{"formula": "NaOH", "sg": "P63/mcm", "xc": "r2SCAN", "bulk modulus [GPa]": 43}
{"formula": "La4O4Te3", "sg": "Amm2, No. 38", "xc": "HSE06", "calculated Eg (direct) [eV]": 1.38, "theoretical density [g/cm³]": 6.48, "energy relative to competing phases [meV per atom]": 51}
{"formula": "Cu3PSe3S", "sg": "Pmn2_1, No. 31", "xc": "HSE06", "calculated Eg (direct) [eV]": 1.43}
{"formula": "PdPtBr4", "sg": "C2/c, No. 15", "xc": "HSE06+D3", "cell volume per atom [Å³ per atom]": 25}
{"formula": "Cu4S3", "sg": "R-3m", "xc": "r2SCAN", "theoretical density [g/cm³]": 5.01, "energy relative to competing phases [meV per atom]": 71, "cohesive energy per atom [eV atom⁻¹]": 3.69, "density of states at the Fermi level [per eV per atom]": 0.64}
{"formula": "Cs2AgCrCl6", "sg": "P-3m1, No. 164", "xc": "r2SCAN+U+rVV10", "theoretical density [g/cm³]": 3.83, "energy relative to competing phases [meV per atom]": 15}
{"formula": "full-Heusler Co2ZrGa", "sg": "Fm-3m, No. 225", "xc": "PBE", "theoretical density [g/cm³]": 8.31, "energy relative to competing phases [meV per atom]": -22, "cohesive energy per atom [eV atom⁻¹]": 5.16, "density of states at the Fermi level [per eV per atom]": 0.36}
{"formula": "RbNiF4", "sg": "P2_1/c, No. 14", "xc": "r2SCAN+U", "calculated VBM–CBM gap [eV]": 1.3}
{"formula": "Mo3B2C", "sg": "Cmmm, No. 65", "xc": "r2SCAN", "bulk modulus [GPa]": 328}
{"formula": "Se11Br2", "sg": "C2", "xc": "r2SCAN+rVV10", "cell volume per atom [Å³ per atom]": 28}
{"formula": "MgRuSe2", "sg": "P-3m1, No. 164", "xc": "HSE06", "calculated VBM–CBM gap [eV]": 1.4}
{"formula": "LuAu3", "sg": "Pmmn, No. 59", "xc": "r2SCAN", "shear modulus G [GPa]": 35, "Young's modulus [GPa]": 95}